Simulation summary

amorphous Si64B36 oxynitride with 56% N; r²SCAN (remark: a learned potential made the glass); εs 5.127
melt-quenched amorphous (B2O3)0.37(Li2O)0.32(Al2O3)0.31; r²SCAN (remark: a learned potential made the glass); εs 6.308
melt-quenched amorphous (Al2O3)0.58(B2O3)0.28(P2O5)0.14; r²SCAN (remark: a learned potential made the glass); εs 5.464
melt-quenched amorphous Si0.58Mg0.34Ca0.08O1.072N0.339; r²SCAN (remark: a learned potential made the glass); εs 7.716